Computed values

crystal, symmetry, method, result
C6H15BrN3NaO3, P31c, r2SCAN+rVV10, stiffness matrix element C11 45.4 GPa; stiffness matrix element C12 16.6 GPa; stiffness matrix element C13 13.9 GPa; stiffness matrix element C33 33.4 GPa; stiffness matrix element C44 10.9 GPa; stiffness matrix element C15 -2.7 GPa
NaBeB3O6, Pna21, r2SCAN, stiffness matrix element C44 16.9 GPa; stiffness matrix element C55 45.7 GPa; stiffness matrix element C66 19.7 GPa